First-principles data

We ran DFT-r2SCAN on an excess argon atom in a-Ti<sub>35</sub>Al<sub>15</sub>N<sub>50</sub> (in one cell, at the highest saddle of the easiest endless path, with nearby atoms Ti 2.41, Ti 2.49, Ti 2.60, N 2.64, N 2.66, Ti 2.66, N 2.72, N 2.76, Ti 2.84 Å away) (remark: a learned potential made the glass; no mode is imaginary here, as the unstable one also moves the host) and found that its wavenumber of the lowest of three localised argon modes in a rigid host is 152 cm-1, its Ar vibrational frequency (host atoms fixed, middle of three modes) is 220 cm-1 and its Ar vib. freq. (highest of 3, fixed host) is 311 cm-1. We ran DFT-HSE06 on the (N<sub>O</sub>–V<sub>Al</sub>) defect complex in theta-Al<sub>2</sub>O<sub>3</sub> (charge +1, spin 1/2, on the Al site with 4 O at a mean 1.77 Å and the O site with 3 Al at a mean 1.83 Å, about C1 symmetry, nucleus: O with 3 Al at 1.76 to 1.89 Å, 2.48 Å from the atom with the most spin) and found that its ¹⁷O A-tensor eigenvalue of smallest magnitude is -2.91 MHz, its ¹⁷O principal hyperfine coupling constant (middle by magnitude) is -3.02 MHz, its ¹⁷O A-tensor eigenvalue of largest magnitude is -8.95 MHz and its core spin-polarisation contribution to A<sub>iso</sub>(¹⁷O) is 1.22 MHz. When the gas-phase ion-pair formation e⁻ + BCl2(NC4H8) → BCl(NC4H8)⁺ + Cl⁻ + e⁻ (ligand: pyrrolidino) is calculated with B2GP-PLYP-D3(BJ)//ωB97X-D3(BJ) (remark: not checked against measurements), the 0 K thermochemical limit for the reaction is 7.78 eV. When single-layer SnS-type SiGeTe<sub>2</sub> with upper Si/Te and lower Ge/Te atoms (without the polar distortion, at its own equilibrium lattice) is calculated with DFT-r2SCAN (remark: not checked against measurements; the gap closes away from the polar form, so it's sensitive to the k-mesh; the gap closes, so it's sensitive to the k-mesh), the total energy minus that of the polar form is 105.44 meV per 4-atom cell. When one NH3 molecule in glassy TiSi<sub>2</sub>O<sub>6</sub> (at rest in the lowest-energy site of one cell, centered 2.3 Å from the nearest atom of the pristine glass, shortest contact H–O 1.78 Å) is calculated with r2SCAN+rVV10 (remark: a learned potential made the glass; bonds of the glass change; counted from a lower form of the glass), the ω<sub>harm</sub> of the guest (highest mode, fixed host) is 3520 cm-1, the 2nd highest harmonic frequency of the guest (host atoms fixed) is 3440 cm-1, the harmonic vibrational frequency of the guest's 3rd highest mode with the glass atoms frozen is 3330 cm-1, the 4th largest harmonic wavenumber of the guest species with the host immobilized is 1640 cm-1, the 5th largest harmonic wavenumber of the guest species with the host immobilized is 1610 cm-1 and the 6th largest harmonic wavenumber of the guest species with the host immobilized is 1300 cm-1. We ran ωB97M-V/SMD//B3LYP-D4 with no outer waters on aqueous [In(C6H5N3)2(H2O)4]³⁺ (octahedral, singlet, ligand bound by 2 ring N, protonated at ring N ×2; ligand, in any protonation state: benzotriazole) and found that its intrinsic atomic orbital partial charge on indium is 1.61 e, its mean intrinsic atomic orbital charge per benzotriazole ligand is 0.31 e, its mean net charge per inner-sphere water molecule in the intrinsic atomic orbital basis is 0.19 e and its maximum hydrogen IAO charge is 0.447 e. When the point defect Cl<sub>P</sub> in zinc blende GaP (charge state 0, optimized geometry with off-center Cl) is calculated with HSE06 (partly with r2SCAN force constants) + T-matrix and Boltzmann transport (remark: the same calculation in r2SCAN missed its lab check; rough, as it's largely extrapolated to long waves; rough, as an atom is too loosely held to be harmonic), the κ<sub>L</sub> at 300 K with 1 × 10²¹ defects/cm³ is 8.57 W/(m·K). When a 3-atom Ta cluster on β-Si<sub>3</sub>N<sub>4</sub>(10-10) with 4.5 NH<sub>2</sub> and 4.5 NH per nm² (most stable isomer not lying flat on the surface) is calculated with r2SCAN+rVV10 (remark: may include a change of the surface itself), the smallest Ta-Ta separation within the cluster is 2.41 Å, the minimum distance to surface N atoms is 2.26 Å, the net atomic charge summed over the cluster, Bader method is 0.29 e, the cluster net spin magnetic moment from Hirshfeld analysis is 2.5 μ_B and the cluster–support adhesion energy, E<sub>adh</sub> (gas-phase cluster fixed in the adsorbed geometry as reference, positive for binding) is 3.60 eV. When cleavage fracture on (100) planes in TaKO<sub>3</sub> (space group Pm-3m) (cubic perovskite, cut between planes 2.00 Å apart, K–O-terminated on one side and Ta–O-terminated on the other) is calculated with DFT-r2SCAN (remark: not checked against measurements), the theoretical cohesive strength for rigid-block separation is 28.4 GPa and the critical opening δ<sub>c</sub> at peak cohesive stress is 0.45 Å. We ran PBEsol ΔSCF on r2SCAN geometries on the (Ga<sub>Zr</sub>–Si<sub>Zr</sub>) defect complex in monoclinic ZrO<sub>2</sub> (space group P2<sub>1</sub>/c) (charge -1, atom: O with 1 Si at 1.66 Å, 1 Ga at 2.03 Å and 1 Zr at 2.15 Å, 1.7 Å from the defect) (remark: such values missed their lab check) and found that its O 1s binding energy shift with respect to the corresponding site in the pristine bulk is 0.66 eV and its O 1s core-level shift with respect to the site-averaged pristine bulk value is 0.44 eV. We ran transition-state theory on r2SCAN+rVV10 with PBEsol's prefactor on a single Ta atom adsorbed on Ti(0001) at a biaxial strain of −3% (remark: not checked against measurements; the clean slab's structure differs between functionals; only a scale, as the barrier is under 3 kT) and found that its single-path hopping rate in the most favourable direction at 25 °C is 8.4e+11 s⁻¹, its single-path hopping rate in the most favourable direction at 100 °C is 8.7e+11 s⁻¹, its single-path hopping rate in the most favourable direction at 250 °C is 9e+11 s⁻¹ and its single-path hopping rate in the most favourable direction at 400 °C is 9.2e+11 s⁻¹. We ran DFT-PBEsol on the band of the bend of OH bonded to Si and Zn (one mode per cell) at the reacting site after the step Zn-O-H* + Hf(NMe2)4 → Zn-O-Hf(NMe2)3* + HNMe2 (earlier: ZnMe2 binds at O-H and loses Me as CH4, then H2O replaces the grafted group's Me with OH, releasing CH4) on hydroxylated α-cristobalite SiO<sub>2</sub>(101) (single silanols, 4.9 OH/nm²) (cell covering 1.6 square nanometres) (remark: such values missed their lab check in r2SCAN+rVV10; the product may have lower forms) and found that its ω<sub>harm</sub> is 1045 cm-1. When the point defect V<sub>Si</sub> in MoSi<sub>2</sub> (space group I4/mmm) is calculated with r2SCAN + dilute-defect thermodynamics (remark: this method missed its lab check on diffusion in compounds; may not be converged with the cell's size), the effective formation energy at 300 °C in the stoichiometric crystal is 2.39 eV, the E<sub>f</sub>^eff (300 °C, 0.2 at.% excess Mo) is 0.62 eV and the E<sub>f</sub>^eff (300 °C, 0.2 at.% excess Si) is 3.59 eV. We ran PBE0-D3(BJ)/SMD//B3LYP-D4 with 12 explicit outer waters on the reaction [Pt(C<sub>3</sub>H<sub>4</sub>N<sub>2</sub>)(H<sub>2</sub>O)<sub>3</sub>]²⁺ + C<sub>3</sub>H<sub>4</sub>N<sub>2</sub> ⇌ [Pt(C<sub>3</sub>H<sub>4</sub>N<sub>2</sub>)<sub>2</sub>(H<sub>2</sub>O)<sub>2</sub>]²⁺ + H<sub>2</sub>O in aqueous solution (ligand, in any protonation state: imidazole) (remark: the same calculation in ωB97M-V/SMD missed its lab check; the method's mean absolute error on like measurements is 3.3 log units) and found that its log K for binding at 25 °C is 15.0. When the point defect K<sub>B</sub> in Al<sub>7</sub>BN<sub>8</sub> (space group Cm) (alloy with an ordered atomic arrangement) is calculated with r2SCAN with HSE06 band edges + a polaron self-interaction correction (remark: not converged with the cell's size; such peaks were too low in GaN), the emission maximum assuming radiative electron capture by a center of charge -1 is 2.54 eV. When the point defect N<sub>i</sub> in C (space group Fd-3m) (total spin moment of 0 μB in the +1 charge state and 1 μB in the 0 charge state) is calculated with DD-r2SCAN (remark: such values missed their lab check), the Franck–Condon relaxation energy in charge state +1 after a vertical transition from charge state 0 is 0.11 eV, the electron–phonon coupling strength (Huang–Rhys factor) in charge state +1, from the geometry of charge state 0 is 1.3, the effective phonon energy ħΩ in charge state +1, along the +1/0 configuration coordinate is 85 meV, the Franck–Condon relaxation energy in charge state 0 after a vertical transition from charge state +1 is 0.13 eV, the electron–phonon coupling strength (Huang–Rhys factor) in charge state 0, from the geometry of charge state +1 is 1.4 and the effective phonon energy ħΩ in charge state 0, along the +1/0 configuration coordinate is 93 meV. We ran LAK on r2SCAN+rVV10 geometries on 2H-phase MoTe<sub>2</sub> (P63/mmc) with 2.08% Br-for-Te substitution (dopant concentration 5.4×10²⁰ cm⁻³) (bulk, supercell with neutral dopants, fixed undoped r2SCAN+rVV10 lattice, Wyckoff site symmetry m, spin-orbit coupling omitted) (remark: not checked against measurements; another form is close in energy, and other methods may prefer it) and found that its atom-projected weight of Br at the conduction band edge E<sub>C</sub> is 0.7 % and its exchange splitting of the conduction band minimum (minority minus majority spin) is 0.028 eV. We ran DFT (LDA) on the anatase polymorph of TiO<sub>2</sub> with 1 Er and 1 Ta incorporated substitutionally at Ti sites for every 16 formula units (most stable configuration found, fully relaxed cell, P1 symmetry, ideal anatase axes with a ≤ b) (remark: not checked against measurements; includes local shifts around the defects) and found that its mean Ti polar displacement along the a axis is 0.007 Å, its site-averaged Ti polar displacement δ<sub>b</sub> is 0.000 Å and its mean Ti polar displacement ⟨u<sub>c</sub>⟩ is 0.001 Å. When the point defect Cl<sub>i</sub> in rock salt PbS (dopant-favourable growth limit, μ_Cl − μ_Cl(elemental) = -1.52 eV) is calculated with r2SCAN+rVV10 with HSE06 band edges (remark: a lower state may be missing; not checked against measurements), the defect formation energy at the valence band maximum (q = -1) is 2.74 eV. When a Si vacancy with added 4 H near the interface of HfO2/SiO2 on Si(001) (3.0 Å into the Si from interface 1, the upper (001) face of Si against SiO2) is calculated with DFT-r2SCAN (remark: one site in one model; a nearby site is lower; a lower state of another sort isn't counted; not checked against measurements), the total energy gain from adding 4 free H atoms, charge state 0 throughout is 12.56 eV, the E<sub>b</sub> relative to 4 isolated H atoms (E<sub>b</sub> > 0 if bound), E<sub>F</sub> at the valence band maximum of Si is 12.51 eV and the binding energy w.r.t. 4 gas-phase H atoms (positive when bound), mid-gap Fermi level of Si is 12.53 eV. When the reactant complex of the gas-phase ligand exchange Ni(acac)2 + SiH3N(CH3)2 → Ni(N(CH3)2)(acac) + SiH3OC(CH3)(CHC(CH3)(O)) (triplet; acac: acetylacetonate) is calculated with ωB97X-D3(BJ), the Hirshfeld group charge Q of the atoms originating from the first reactant is -0.14 e and the spin density summed over the first reactant's atoms is 1.93. When P42/nmc tetragonal ZrO<sub>2</sub>, Ga on 6.25% of cation sites, compensating O vacancies on 1.56% of O sites (lattice-matched to the polar phase's (111) plane under +1% biaxial strain, own minimum-energy orientation, cation disorder from a single Zr<sub>30</sub>Ga<sub>2</sub>O<sub>63</sub> SQS) is calculated with HSE06 on r2SCAN+rVV10 geometries (remark: the same calculation in r2SCAN+rVV10 missed its lab check), the total energy difference with respect to the Pca2_1 ferroelectric film is 5.6 meV per formula unit. We ran ωB97X-D3(BJ) on the product complex of the gas-phase ligand exchange Ni(tmeda)Cl2 + AlI3 → Ni(tmeda)ClI + AlClI2 (triplet; tmeda: tetramethylethylenediamine) and found that its interatomic distance R(Ni-Cl) for the bond cleaved during the reaction is 2.49 Å, its Mayer bond order of the Ni–Cl bond broken in the reaction is 0.36, its interatomic distance R(Al-I) for the bond cleaved during the reaction is 4.89 Å, its Mayer bond order of the Al–I bond broken in the reaction is 0.00, its Ni–I distance (bond formed in the reaction) is 2.55 Å and its nickel-iodine bond order from Mayer analysis for the bond that the reaction forms is 0.90. When the removal of one surface atom as NbI5(g) on Nb(110) slab, initially bare, with I surface coverage of 13.0 atoms per square nanometre (simulation cell with a 0.92 nm² cross-section parallel to the surface) is calculated with rev-vdW-DF2//r2SCAN+rVV10 (remark: not checked against measurements; a rebuilt layer, which a real surface needn't reach; an upper bound), the ΔE<sub>rem</sub> (minimum over sites found, any ligands supplied by the surface) is 1.99 eV.